First-principles data

mBEEF run on Ba4Zn2Al (R-3m) finished: theoretical E_gap = 0.00 eV
r2SCAN run on SiGe5O12 (Cm, #8), pressurized to 6 GPa finished: volume = 12.6 Å3/atom
PBEsol run on La2TeS (R-3m) finished: volume = 28.3 Å3/atom
LDA run on C8H5BrN2O6 (P-1, #2) finished: theoretical min. direct gap = 2.376 eV
SCAN run on BaPbTe2 (P4/mmm) finished: average electron effective mass = 0.16 m_0
r2SCAN run on Ni6GaAl5 (Cmmm) finished: electronic DOS in a window of about ±0.4 eV centered on the Fermi energy = 0.435 states/eV per atom
HSE06 run on Cu2ZnGeS2Te2 (C2, #5), +2.4% (001) biaxial strain finished: volume = 23.4 Å3/atom
BEEF-vdW run on Ba2ScFeO6 (P4/mmm), spins up-up-down (remark: doubtful) finished: ΔE vs. the FM-start solution = 61.64 meV per Fe atom
PET-OMat-S (machine-learned potential) run on Ru7IrNi2 (P3m1, #156) finished: elastic stiffness c44 = 116.4 GPa, Hill-averaged Poisson ratio = 0.281, polycrystalline longitudinal elastic wave velocity v_l = 6.055 km s⁻¹, S-wave velocity of the polycrystalline material = 3.340 km s⁻¹, θ_D^el = 466.9 K
r2SCAN run on Hf2CrMn (Fm-3m), -3% uniaxial strain along [111], other dimensions held finished: magnetization M = 0.69 μ_B/atom
HSE06 run on Sr2HfSe4 (I4/mmm, #139) finished: volume = 29.3 Å3/atom
rev-vdW-DF2 run on MoH3F3 (R3m, #160) finished: volume = 8.4 Å3/atom